DFT results

crystal	symmetry	theory	electron effective mass [electron masses]	experiment
tetragonal Ag2MnCl4 (silver manganese chloride)	I-42m	r2SCAN+U+rVV10	0.41	-
triclinic C10H14MgN4O8	P-1	r2SCAN+rVV10	3.90	-
monoclinic Sr6Te5Se	C2/m	r2SCAN+rVV10	0.37	-
orthorhombic FeZnCu4Ge2S8	Amm2	r2SCAN	9.70	-
monoclinic CmO(OH)	P2_1/m	r2SCAN	0.46	-
triclinic C13H21ClO4	P-1	r2SCAN+rVV10	11.00	-
Lu2PbAt2	P-3m1	r2SCAN+rVV10	0.35	-
triclinic C5H7CdCl2N3O3	P-1	r2SCAN+rVV10	8.90	-
SnO2	Pbcn	r2SCAN	0.22	SnO2 (P42/mnm): electron mass = 0.3 m_e (density-of-states)
monoclinic Ba2SnF8 (barium tin fluoride)	C2/m	r2SCAN	0.79	-
monoclinic Na3PtF7 (sodium platinum fluoride)	Cm	r2SCAN	5.10	-
CsNaSnF6	Pbcn	r2SCAN	0.68	-
trigonal CaCoRuO6 (calcium cobalt ruthenium oxide)	P312	r2SCAN+U	4.10	-
cubic Bi3Al5S12 (bismuth aluminum sulfide)	Ia-3d	r2SCAN	2.00	-
trigonal HgNi2F6 (mercury nickel fluoride)	P-31m	r2SCAN+U	0.53	-
orthorhombic intermetallic CsRbAu2	Amm2	r2SCAN	0.27	-